crystal & system & functional & bond length from Hf to the ligand's alcohol O [Å] & Hf–O coordination distance for the bound carboxyl group [angstrom] & shortest Hf–OH bond length [angstrom] & longest Hf–O(hydroxo) distance [angstrom] & shortest hafnium–water bond length [angstrom] & longest Hf–OH2 bond length [angstrom] \\
\hline
aqueous [Hf(C3H4O3)(OH)2(H2O)3] complex & pentagonal bipyramidal, singlet, ligand bound by 1 alcohol O and 1 carboxyl O; ligand, in any protonation state: L-lactate & B3LYP-D4/C-PCM with no outer waters & 2.072 & 2.200 & 2.011 & 2.069 & 2.311 & 2.331 \\